Simulation summary

rhombohedral strontium thorate (SrThO3) in R3c, #161 was studied in r2SCAN, where its shear modulus G equals 49 GPa and its elastic modulus equals 128 GPa.
Within r2SCAN, orthorhombic ordered Sc0.25Ga0.75N in Pmn2_1, #31 is found to have a shear modulus G of 80 GPa and an elastic modulus of 209 GPa.